scandium monosilicide (space group Cmcm, No. 63), nitrogen displaced off-center from the silicon lattice site by r²SCAN + defect scattering theory (remark: not checked against measurements) → direction-averaged residual resistivity per atomic percent in the dilute limit 57.1 μΩ cm per at.%, dilute-limit defect resistivity per at.% for current along a 88.0 μΩ cm per at.%, Δρ<sub>0</sub>,b/c in the dilute limit 68.4 μΩ cm per at.%, out-of-plane (c-axis) residual resistivity per at.%, dilute limit 15.1 μΩ cm per at.%